First-principles data

According to PBEsol+D3(BJ), an atomically thin sheet of Cd1 H2 O2 in #164 (2 layers) has a computed E_g (direct) of 2.037 eV.
At the GFN1-xTB (tight binding) level, an atomically thin sheet of Mo1 S4 W1 (remark: doubtful: the cell and its end members may not have kept one structure) shows an E_mix (reference: MoS2 and WS2 sheets of the same type) of -4.236 meV per atom.
At the HSE06@PBE level, Ge2 Hf1 O8 Si1 in #65 shows a computed largest eigenvalue gap in the neighborhood of the Fermi level of 4.160 eV and a computed energy separation between the highest filled and lowest empty states of 4.160 eV.
According to SevenNet-0 (machine-learned potential), the (0001) hcp Au surface in #194 (7.3 Å film) has a surface energy per unit area of 0.70 J/m^2. In the lab, Au (Fm-3m) shows a mean surface energy of 1.4 J/m² (solid-vapor).
According to DFT (LDA), the (010) surface of NbMo in Cmmm (4.5 Å film) has a density of states within about 0.2 eV of the Fermi energy of 1.279 states/eV per atom.
According to DFT-PBEsol, the (11-20) Ge1 Si1 surface in #156 (7.9 Å film, hydrogen-capped) has a computed E_g (direct) of 1.125 eV.
According to DFT-HSE06, the (11-20) Al2 Mg1 N2 surface in #166 (4.5 Å film) has an IP of 4.13 eV.
According to RPBE+D3, In4Se3S in Pmn21 has a directionally averaged hole effective mass (harmonic mean) of 0.192 mₑ.
According to DFT-PBE, the (0 0 1) Li1 Ni1 O2 surface in #141 (4.2 Å film) has a surface energy per unit area of 1.16 J/m^2.
At the DFT-r2SCAN level, the (1 1 0) Co1 Ti1 surface in #221 (10.4 Å film) (remark: doubtful) shows a WF of 4.17 eV.
According to RPBE, Y substituting for Sr in Sr2CuO3 in Immm (10% Y) has a density of states within about 0.4 eV of the Fermi energy of 0.188 states/eV per atom.
At the DFT-PBEsol level, Ni1 Pd1 in #12 shows a density of states within about 0.2 eV of the Fermi energy of 1.520 states/eV per atom, a ⟨v_F⟩ of 2.395 10⁵ m/s, a spin polarization ratio near the Fermi energy of -76.65 % and a maximum site-projected spin moment of 0.815 Bohr magnetons.
According to r2SCAN+D4, Sb2SSeTe in R3m (remark: doubtful: it includes the strain energy of another functional's geometry) has an E_f of -0.19 eV per atom.
At the PBE+D3 level, a neutral Cl-on-Li antisite (Cl_Li) in Cd1 Cl8 Li4 Na2 in #139 (30-atom cell, from the pure elements) (remark: doubtful: it includes the strain energy of another functional's geometry) shows an E_form of 3.90 eV.
According to Stillinger-Weber (force field), Cd4 S1 Se1 Te2 in #111 has a compression modulus of 48 GPa.
At the rSCAN level, the (0001) 4H-Ge surface (20.0 Å film, hydrogen-capped) shows a conduction band minimum below the vacuum level of 3.97 eV.